Co4VHf3 [P4/mmm, no. 123] was studied in GGA-PBEsol, where its incompressibility equals 163 GPa.
Within HSE, Yb2O2S [P-3m1] (at 3 GPa) is found to have an incompressibility of 153 GPa.
Within r²SCAN, Rb2O (rubidium oxide) [Pnma, no. 62] is found to have an incompressibility of 25 GPa.
Within PET-MAD-S 1.6 (machine-learned potential), Be2Ge2P3Bi [C2, no. 5] is found to have an incompressibility of 73 GPa.